First-principles data

Task: estimate the DFT (PBEsol) result for C randomly substituted for Si in zirconium disilicide (space group Cmcm, #63) (defect-to-lattice-site ratio 5.9:100, corresponding to 9% of the silicon positions).
Answer: closest C···C contact 2.61 angstrom, shortest C–Zr distance 2.17 angstrom, shortest C–Si distance 1.88 angstrom, closest Zr···Zr contact 3.17 angstrom, shortest Zr–Si distance 2.59 angstrom and closest Si···Si contact 2.35 angstrom